Compound & Symmetry & System & Functional & Remark & Result \\
\hline
dissociation of Ru(cyclo[CCHCHCHCHCH])(CHD)* into Ru(CHD)* and cyclo[CCHCHCHCHCH]* on the Ru(10-15) surface & - & chd: 1,3-cyclohexadiene & rev-vdW-DF2 & this method puts whole depositions too far uphill & energy of reaction with all species adsorbed separately -0.26 eV \\
tetragonal (P42/nmc) HfO$_2$ co-doped with Gd on 12.5% and Ti on 6.25% of the cation sites, with compensating vacancies on 3.12% of the O sites & - & σ = 0, single SQS configuration, Hf$_{26}$Gd$_4$Ti$_2$O$_{62}$ & r²SCAN & the same calculation in r2SCAN+rVV10 missed its lab check; the polar phase is strongly distorted; the tetragonal cell is distorted, and is tetragonal only on average; nearer to cubic than to tetragonal & total energy difference with respect to the polar Pca2_1 polymorph -29.7 meV per formula unit \\
oxygen vacancy in amorphous InGaZnO$_4$ (cooling rate 3 K/ps) & - & model 4 (168 atoms/cell), Fermi level at E$_C$, reservoir ½O$_2$ & HSE & a learned potential made the glass; not checked against measurements & ΔE$_f$ of the most stable configuration among the sites, q = +2 1.78 eV; ΔE$_f$ of the most stable configuration among the sites, q = 0 2.76 eV \\
wurtzite-type AlN with yttrium on 16.7% of the cation sites, segregated to every second (0001) plane & - & σ = 0, Al$_{40}$Y$_8$N$_{48}$ supercell, monodomain & GGA-PBEsol & the same calculation in r2SCAN+rVV10 missed its lab check & 33 component of the piezoelectric strain tensor d 9.5 pm/V; 31 component of the piezoelectric strain tensor d -4.0 pm/V; 15 component of the piezoelectric strain tensor d -5.1 pm/V; effective piezoelectric coefficient d33,f of a clamped film along c 6.11 pm/V \\
surface reaction Al(CH$_3$)$_3$Br_ads → Al(CH$_3$)$_2$Br_ads + CH$_3$_ads over Mo(321) & - & - & r2SCAN+rVV10//rev-vdW-DF2 & this method puts whole depositions too far uphill & energy of reaction with all species adsorbed separately -1.72 eV \\
O interstitial in 1:2:1 (In:Ga:Zn) amorphous In-Ga-Zn oxide & - & at a site where it rests at charge 0 as a peroxide ion, with O bonded to In at 2.11 Å, Zn at 2.11 Å, and O bonded to Ga at 1.85 Å, In at 2.32 Å & HSE06 (relaxed in HSE06) & a learned potential made the glass; not checked against measurements, and a related check on crystals missed; one site in one model & transition level ε(-1/0) measured down from the CBM 1.05 eV; transition level ε(-2/-1) measured down from the CBM 1.69 eV; transition level ε(-2/0) measured from the VBM 1.55 eV; transition level ε(-1/0) measured from the VBM 1.87 eV; transition level ε(-2/-1) measured from the VBM 1.23 eV \\
B1 magnesium oxide & - & C$_{O}$ defect, neutral defect with 2 unpaired electrons, concentration 1 × 10²⁰ cm⁻³ & PBEsol (partly with r2SCAN force constants) + T-matrix and Boltzmann transport & the same calculation in r2SCAN missed its lab check; leaves out scattering by the defect's spin or reorientation; the change in the bonds probably reaches beyond the atoms calculated & average inverse relaxation time for phonon-defect scattering at 2 THz (mass term only) 0.0024 ns⁻¹; average inverse relaxation time for phonon-defect scattering at 3 THz (mass term only) 0.011 ns⁻¹; average inverse relaxation time for phonon-defect scattering at 4 THz (mass term only) 0.034 ns⁻¹; average inverse relaxation time for phonon-defect scattering at 6 THz (mass term only) 0.14 ns⁻¹; average inverse relaxation time for phonon-defect scattering at 8 THz (mass term only) 0.20 ns⁻¹; average inverse relaxation time for phonon-defect scattering at 12 THz (mass term only) 9.5 ns⁻¹ \\
clean InN (10-10) & - & reaction Sc (adatom) + In (top layer) → Sc (top layer) + In (adatom) (an adatom's exchange into the top layer), surface supercell of 1.61 nm² & HSE06-D3(BJ)//r2SCAN+rVV10 & not checked against measurements; its electronic state is in doubt & ΔE$_{rxn}$ -1.80 eV \\
[Fe(C$_3$H$_4$N$_2$)(H$_2$O)$_5$]³⁺(aq) + C$_3$H$_4$N$_2$(aq) ⇌ [Fe(C$_3$H$_4$N$_2$)$_2$(H$_2$O)$_4$]³⁺(aq) + H$_2$O & - & ligand, in any protonation state: pyrazole & r2SCAN-D4/SMD//B3LYP-D4 with no outer waters & the same calculation in ωB97M-V/SMD missed its lab check; the method's mean absolute error on like measurements is 8.8 log units & log10 of the stability constant at 25 °C 3.5 \\
wurtzite GaN & P63mc & Li on Ga's site next to interstitial Li, charge -1, Cs symmetry, local vibrational mode: the highest of 9 found about its light atoms & r²SCAN & further local modes may be missing & proportion of the vibrational mode's kinetic energy carried by the defect Li with the smaller separation from its closest N 0.70; fractional contribution to the kinetic energy of the mode from one nitrogen atom located 1.85 Å from the defect lithium 0.16; E$_{kin}$(atom)/E$_{kin}$(mode) for the defect Li farther from its nearest N 0.08; vibration angle from the c-axis for the defect Li atom that is closer to its nearest N neighbor 72 degrees \\
gaseous IrOI & - & name: iodooxoiridium & ωB97M-V//ωB97X-D3(BJ) & a ground state's spin is unsure; spin-contaminated & cation relaxation energy (E$_{relaxed}$ − E$_{neutral}$ geometry) -0.06 eV; anion energy change on optimisation from the neutral molecule's geometry -0.13 eV \\
an isolated pair of neutral Ge and Br atoms & - & lowest electronic state found, head-on collision, by centre-of-mass energy & scalar-relativistic PBE0 & not checked against measurements & r$_{min}$(E = 1000 eV) 0.602 Å; r$_{min}$(E = 3000 eV) 0.4187 Å \\
one Ir atom on free-standing monolayer 1H-MoS2 with one S vacancy in the upper face, at 2% biaxial tension & - & where it lands from above, in a periodic sheet of 80 atoms & r2SCAN+rVV10 & - & HOMO level, with the atom-side vacuum level as zero -5.70 eV; absolute LUMO level on the vacuum scale, atom side -5.23 eV \\
tetragonal-phase (P4mm) BaTiO$_3$(001) with SrO-terminated SrRuO$_3$(001) top and bottom contacts shorted together & - & 17 cation planes thick, ending in TiO2, cubic perovskite SrRuO3 strained to fit the film, abrupt single-domain model, with Al in place of all the outermost cations at its top interface, polarized toward the top interface, reached by spontaneous reversal from the opposite polarity & TASK on r2SCAN+rVV10 geometries & not checked against measurements; sensitive to spin & out-of-plane electric field E$_{film}$ (negative if opposed to the polarization P) 0.1 MV/cm \\
gas-phase reaction Al(CH3CH(CH2)CH3)2Cp → Al(CH3CH(CH2)CH3)2 + Cp & - & - & optB88-vdW//PBE0-D3(BJ) & not checked against measurements & molar reaction enthalpy at 298 K 313.2 kJ/mol \\
GaAl7N8 & Cm & As on Ga's site, an ordered alloy & DD-RSH-CAM & a further charge may be stable & highest stable charge state 2 e; lowest thermodynamically stable charge state -2 e \\